According to DFT (r2SCAN), MgZn3O4 (Cm, monoclinic) (+3.6% [010]/[100] shear strain) has a strain energy Es of 2.021 meV atom⁻¹ and a shear stress σs of 1.544 GPa.